Computed values

## Pnma GaO2H(100) on Fm-3m PbSe(100)
r2SCAN+rVV10 with HSE06 band edges results
valence band step from PbSe to GaO$_2$H: -4.41 eV
conduction band step from PbSe to GaO$_2$H: 0.801 eV

## Pm-3m ZrRh3(100) on Fm-3m BaO(100), fit 2
r2SCAN+rVV10 results
shortest interatomic distance across the interface: 2.12 Å
dipole-induced potential shift at the interface: 3.00 eV

## film of δ-NbN(100) on antifluorite K$_2$Te(111)
r2SCAN+rVV10 results
shortest interatomic distance across the interface: 2.80 Å
dipole-induced potential shift at the interface: 1.31 eV

## rhombohedral Mg$_3$Ga$_2$Se$_6$ (space group R3)
HSE06 with spin-orbit coupling where it matters, over all directions results
m$_e$*: 0.27 m_0